{"compound": "orthorhombic GeSi5", "space_group": "Imm2", "system": "2 GPa", "method": "GGA-PBEsol", "softest optical mode frequency at q = 0 (negative if unstable) [cm^-1]": 108.4, "isotropic average of the lattice thermal conductivity tensor at 300 K [W/m·K]": 53.08, "mean phonon thermal conductivity κph at 300 K, excluding phonon-isotope scattering [W/m·K]": 57.68}
{"compound": "Ta5Pt", "space_group": "Cmmm", "method": "HSE", "softest optical mode frequency at q = 0 (negative if unstable) [cm^-1]": 102.4}
{"compound": "HgZn5Te6", "space_group": "C222", "method": "GGA-PBEsol", "direction-averaged hole mass mh (harmonic mean) [mₑ]": 0.171, "polycrystalline shear modulus in the Voigt-Reuss-Hill approximation [GPa]": 21.97, "Young's modulus E in the Hill approximation [GPa]": 57.31, "VRH Poisson's ratio": 0.304, "longitudinal acoustic velocity (polycrystalline average) [km s⁻¹]": 3.551}
{"compound": "monoclinic ordered In0.5Ga0.5AsO4", "space_group": "C2", "method": "MACE-MPA-0 (machine-learned potential)", "elastic Debye temperature θD [K]": 264.4}
{"compound": "triclinic H4In3O4Tl", "space_group": "P1", "method": "r2SCAN+D3(BJ)", "density [g cm⁻³]": 5.600, "average nearest-neighbor distance [angstrom]": 1.653, "unit-cell edge length a [angstrom]": 3.449, "lattice parameter b [angstrom]": 5.945, "c-axis length [angstrom]": 9.410, "mean first-shell distance at the O site [angstrom]": 2.172}
{"compound": "La3Tl3S3TeSe2", "space_group": "Cm", "system": "+5.4% shear strain between [100] and [010]", "method": "r2SCAN+rVV10", "strain energy [meV per atom]": 6.901, "shearing stress [GPa]": 1.311}
{"compound": "triclinic BiBr2S2Sb", "space_group": "P-1", "method": "DFT-LDA", "remark": "doubtful: it includes the strain energy of another functional's geometry", "formation energy from the elements [eV per atom]": -0.67}
{"compound": "La2EuCaMg2", "space_group": "I4/mmm", "method": "MACE-MPA-0 (machine-learned potential)", "formation energy from the elements [eV per atom]": -0.04}
{"compound": "Cd3Pt4Hg", "space_group": "I4/mmm", "system": "on the lattice of Cd3Pt4Zn", "method": "PET-OMAD-S (machine-learned potential)", "remark": "without LO-TO splitting", "maximum zone-center phonon frequency (no LO-TO splitting) [cm^-1]": 194}
{"compound": "tetragonal BrF3N4Th4", "space_group": "I4mm", "method": "r²SCAN", "remark": "without LO-TO splitting", "maximum zone-center phonon frequency (no LO-TO splitting) [cm^-1]": 684}
{"compound": "Cd2Sn2P3Sb", "space_group": "C2", "method": "PET-OMat-S (machine-learned potential)", "remark": "without LO-TO splitting", "maximum zone-center phonon frequency (no LO-TO splitting) [cm^-1]": 309}
{"compound": "CaZrGe2O7", "space_group": "C2", "method": "GGA-PBEsol", "remark": "doubtful", "direction-averaged hole mass mh (harmonic mean) [mₑ]": 2.123}
{"compound": "cubic GaHfIr", "space_group": "F-43m", "method": "DFT-LDA", "D(E) averaged from about 0.2 eV below to about 0.2 eV above EF [states/eV per atom]": 1.597, "avg. Fermi velocity vF [10⁵ m/s]": 2.340}
{"compound": "rhombohedral ordered Ba0.5Ca0.5Se", "space_group": "R-3m", "method": "PBEsol+D3", "volume [Å3/atom]": 29.5}
{"compound": "tetragonal IrTa", "space_group": "P4/mmm", "system": "uniaxially strained by +1.5% along [100]", "method": "GGA-PBEsol", "softest optical mode frequency at q = 0 (negative if unstable) [cm^-1]": 123.6}
{"compound": "monoclinic As3Ga2In2N", "space_group": "Cm", "method": "PBE0", "volume [Å3/atom]": 21.9}
{"compound": "orthorhombic OSSi", "space_group": "I212121", "method": "GAM", "mean electronic dielectric constant ε∞": 3.346, "isotropically averaged refractive index n(λ → ∞)": 1.829}
{"compound": "SbNO", "space_group": "Cc", "system": "-0.5% biaxial strain in the (001) plane", "method": "r²SCAN", "remark": "without LO-TO splitting", "maximum zone-center phonon frequency (no LO-TO splitting) [cm^-1]": 884}
{"compound": "monoclinic Ga3P2Sb", "space_group": "Cm", "method": "HSE", "volume [Å3/atom]": 23.0}
{"compound": "rhombohedral IrNaSSe", "space_group": "R3m", "method": "MACE-MPA-0 (machine-learned potential)", "formation energy from the elements [eV per atom]": -0.45}
{"compound": "Ga2AlN2Sb", "space_group": "P3m1", "method": "GGA-PBEsol", "volume [Å3/atom]": 15.7}
{"compound": "cubic C4CrNb3", "space_group": "Pm-3m", "system": "(001)-plane biaxial strain: -1%", "method": "r²SCAN", "remark": "without LO-TO splitting", "maximum zone-center phonon frequency (no LO-TO splitting) [cm^-1]": 637}
{"compound": "monoclinic ordered HfSi0.5Ge1.5N4", "space_group": "C2/m", "method": "r²SCAN", "electron effective mass [mₑ]": 0.20}
{"compound": "monoclinic Pb3SeTe3Zn", "space_group": "Pm", "system": "in the Hg3ZnSeTe3 lattice", "method": "r²SCAN", "average nearest-neighbor distance [angstrom]": 2.778, "⟨d⟩ from the Pb site to its 4 NNs [angstrom]": 3.115}